Simulation summary

Crystal & System & Functional & Remark & Isotropic ²⁵Mg hyperfine coupling a [MHz] & Axial ²⁵Mg hyperfine coupling b (A∥ = a + 2b) [MHz] \\
\hline
rock-salt magnesium oxide & Re_Mg center, charge +3, spin 1, about D4h symmetry, nucleus: Mg with 6 O at 2.03 to 2.19 Å, 3.06 Å from the atom with the most spin, mean of 8 alike & PBEsol on HSE06 geometries & the isotropic part lacks core polarization & -1.54 & -0.21 \\